{"compound": "O3-NaRhO2", "method": "DD-r2SCANH with spin-orbit coupling", "smallest vertical gap relative to the band gap Eg, both from DD-r2SCANH [eV]": 0.13}
{"compound": "intermetallic Pu2Hg3Bi3", "space_group": "Pmmm", "method": "r2SCAN meta-GGA", "maximum atomic magnetic moment μ_max [μB]": 5.33, "magnetisation μ0M [T]": 0.00, "absolute spin polarisation at the Fermi level [%]": 0.00, "energy of the lowest non-ferromagnetic order relative to the ferromagnetic state [meV per magnetic atom]": -61}
{"compound": "Pr2Ru3Ge5", "space_group": "Ibam", "method": "r2SCAN meta-GGA", "crystallographic density Dx [g/cc]": 8.58, "energy relative to the most stable decomposition products [meV/atom]": -7, "density of states at the Fermi energy [per eV per atom]": 0.16}
{"compound": "intermetallic NaCu2Ga", "space_group": "R-3m", "method": "r2SCAN meta-GGA", "heat of formation [eV per atom]": 0.0}
{"compound": "Zn2GeSe4", "space_group": "I-42m", "system": "(101) surface", "method": "r2SCAN+rVV10", "semi-local DFT electron affinity (EA) [eV]": 4.04, "semi-local DFT ionization potential (IP) [eV]": 6.08}
{"compound": "barium bismuth oxide (BaBi2O4)", "space_group": "C2/m", "method": "HSE06 hybrid DFT", "calculated smallest valence-to-conduction band separation at the same k-point [eV]": 3.92, "bandgap calculated with spin–orbit coupling (SOC) [eV]": 3.79}
{"compound": "Y16Al15SiO48", "space_group": "P-1", "method": "r2SCAN0", "atomic volume [A^3/atom]": 10}
{"compound": "copper cadmium antimonide (CuCd8Sb15)", "space_group": "P1", "system": "(1-11) facet", "method": "r2SCAN+rVV10", "surface energy [J/m^2]": 0.4}
{"compound": "zirconium aluminum carbide (Zr3Al3C5)", "space_group": "P6_3/mmc", "system": "P_i", "method": "r2SCAN meta-GGA", "remark": "with one C atom pushed out of its site", "single-atom phosphorus binding energy in the host [eV]": -4.02, "volume occupied by a single inserted P atom [Å³]": 17.8}
{"compound": "MgCdSi2As4(110) surface", "space_group": "I-4", "method": "r2SCAN meta-GGA", "surface energy [J/m^2]": 0.7}
{"compound": "zinc hafnium titanium oxide (Zn15Hf16TiO48)", "space_group": "P1", "method": "r2SCAN meta-GGA", "atomic volume [A^3/atom]": 12}
{"compound": "Zr5O2N4", "space_group": "C2/m", "method": "r2SCAN meta-GGA", "K0 [GPa]": 205}